Task: estimate the RPA@r²SCAN result for BN (space group P63/mmc) (started as NiAs type).
Answer: energy per atom referenced to the P63/mmc structure 1904 meV/atom

Task: estimate the DFT-HSE06 result for intermetallic AuSn (space group Fddd, #70) (remark: doubtful: it includes the strain energy of another functional's geometry).
Answer: energy per atom referenced to the P63/mmc structure 57.03 meV/atom

Q: What does HSEsol give for the titanium indium nitride Ti<sub>2</sub>InN (space group R3m, #160) (remark: doubtful: it includes the strain energy of another functional's geometry)?
A: The energy per atom referenced to the P63/mmc structure is 25.35 meV/atom.

Q: What does DFT-r2SCAN give for the magnesium oxide MgO (space group F-43m, #216)?
A: The energy per atom referenced to the P63/mmc structure is 90.35 meV/atom.

Task: estimate the HISS+SOC result for intermetallic WRu<sub>3</sub> (space group Pm-3m, #221) (remark: doubtful: it includes the strain energy of another functional's geometry).
Answer: energy per atom referenced to the P63/mmc structure 57.22 meV/atom

Q: What does WC give for the hafnium gallium carbide Hf<sub>2</sub>GaC (space group R-3m, #166) (remark: doubtful: it includes the strain energy of another functional's geometry)?
A: The energy per atom referenced to the P63/mmc structure is 17.21 meV/atom.

Q: What does DFT-HSE06 give for intermetallic SnCu (space group P6/mmm, #191) (remark: doubtful: it includes the strain energy of another functional's geometry)?
A: The energy per atom referenced to the P63/mmc structure is 75.76 meV/atom.

Q: What does SevenNet-0 (machine-learned potential) give for V<sub>2</sub>CGe (space group C2/m, #12) (remark: doubtful)?
A: The energy per atom referenced to the P63/mmc structure is 4.92 meV/atom.

Q: What does DFT-HSE06 give for intermetallic Rh<sub>3</sub>Sn (space group I4/mmm, #139) (remark: doubtful: it includes the strain energy of another functional's geometry)?
A: The energy per atom referenced to the P63/mmc structure is 5.94 meV/atom.

Task: estimate the OFR2 result for Hf2CS (space group R-3m) (remark: doubtful: it includes the strain energy of another functional's geometry).
Answer: energy per atom referenced to the P63/mmc structure 90.33 meV/atom

Task: estimate the RPA@r²SCAN result for the vanadium aluminum carbide V<sub>2</sub>AlC (space group R-3m, #166).
Answer: energy per atom referenced to the P63/mmc structure 86.71 meV/atom

Q: What does B3PW91 give for AgAlO2 (space group I-42d) (remark: doubtful: it includes the strain energy of another functional's geometry)?
A: The energy per atom referenced to the P63/mmc structure is 39.35 meV/atom.